Simulation summary

r²SCAN gives an O atom (bonded to 1 In and 2 Ga; 2.97 Å from the defect) (the higher in shift of 2 such) at an O vacancy holding one H (charge +1; as H on metal; the missing O was bonded to 2 In and 1 Ga; nearest metals Ga at 1.8 Å, In at 2.2 Å, In at 3.0 Å, Ga at 3.7 Å and Ga at 3.7 Å) in amorphous-phase InGaZnO4 (remark: not checked against measurements; a learned potential made the glass; without the cell's charged background, about 0.2 eV higher per unit of positive charge; with the core hole its sign may differ) an initial-state O 1s binding-energy shift (relative to its element's mean in the defect-free film) of 0.14 eV and an initial-state O 1s binding-energy shift (relative to the same atom without the defect) of 0.14 eV.